{"formula": "ZnBe₂S₃", "sg": "Imm2", "xc": "r2SCAN+rVV10", "shear modulus [GPa]": 56, "Young's modulus [GPa]": 139}
{"formula": "Sr5V3O13", "sg": "P63/m", "xc": "r2SCAN+U", "largest atomic moment [μB]": 0.89, "magnetisation [T]": 0.00, "lead of parallel spins over the best other order [meV per magnetic atom]": -5}
{"formula": "Cs4InGa3Se8", "sg": "Cc", "xc": "DFT (r2SCAN)", "density [g/cm³]": 4.64, "energy above competing phases [meV/atom]": 3, "cohesive energy [eV/atom]": 3.29}
{"formula": "Sn₂Nb₂O₇", "sg": "P2₁", "xc": "r2SCAN+rVV10", "density [g/cm³]": 5.84, "cohesive energy [eV/atom]": 6.01}